Simulation summary

r2SCAN gives the (100) surface of In5P2As3 in C2 (14.2 Å film) an ionization energy of 4.80 eV. r2SCAN gives the (10-10) facet of YSeF in P6_3/mmc (7.0 Å film) an ionization energy of 6.89 eV. HSEsol predicts that the (010) facet of Al4PAsSb2 in Cm (8.3 Å film) has an ionization energy of 5.63 eV. revTPSS predicts that the (001) facet of NaO4I in C2/c (11.7 Å film) has an ionization energy of 8.30 eV. r2SCAN+rVV10 gives the (010) facet of SrW2O6 in C2/m (4.4 Å film) an ionization energy of 6.58 eV. PBEsol gives S(Br) in a sheet of RhTeBr (1 in 12) an ionization energy of 5.18 eV. PBEsol predicts that the (11-20) facet of Ca3N2 in P-3m1 (5.8 Å film) has an ionization energy of 2.94 eV. LDA predicts that a two-dimensional (2D) nanosheet of BiInSb2Se6 in Cm (2 layers) (remark: doubtful) has an ionization energy of 5.51 eV. r2SCAN+D3(BJ) predicts that the (010) facet of K4ThO4 in C2/m (7.5 Å film) has an ionization energy of 2.71 eV. PBEsol predicts that the (100) surface of K4AgCl5 in I4 (9.5 Å film) has an ionization energy of 4.98 eV. HSE06 gives the (001) facet of RbCuTe3 in C2/c (7.7 Å film) an ionization energy of 5.19 eV. r2SCAN+D4 predicts that the (010) facet of MgZn3SSe3 in Cm (6.0 Å film) has an ionization energy of 6.21 eV. r2SCAN predicts that the (010) facet of Pb4SnSe4Te in Cm (8.7 Å film) has an ionization energy of 4.62 eV. r2SCAN gives the (110) facet of MgSO4 in I4_1/amd (11.6 Å film) an ionization energy of 8.32 eV. HSE06 predicts that the (11-20) surface of MnPbTeO6 in P312 (7.7 Å film) (remark: not the ground state) has an ionization energy of 7.53 eV. HSE06 gives a two-dimensional (2D) nanosheet of MnTa2F12 an ionization energy of 9.14 eV. vdW-DF-cx gives a (001) film of LaBiO4 (about 10 Å thick (on the ordered crystal's own axes), with S for the outermost O) an ionization energy of 5.94 eV. HSE06 predicts that the (11-20) facet of NaCeSe2 in R-3m (12.7 Å film) has an ionization energy of 5.08 eV. PBEsol predicts that the (11-20) facet of Ga4NP2Sb in P3m1 (9.5 Å film) has an ionization energy of 4.65 eV. HSE06 gives the (010) facet of CdHg4SeTe4 in Imm2 (6.8 Å film) an ionization energy of 5.33 eV. PBEsol gives the (10-10) facet of InSbSe2 in R-3m (9.6 Å film) an ionization energy of 4.34 eV. PBEsol predicts that the (010) surface of Cd3Zn2Se2Te3 in Imm2 (8.7 Å film) has an ionization energy of 5.17 eV. r2SCAN+SOC predicts that the (110) facet of V2AuS4 in Imm2 (12.3 Å film) has an ionization energy of 4.85 eV. SCAN predicts that the (11-20) facet of Ba2NH in P-3m1 (7.7 Å film) has an ionization energy of 1.61 eV.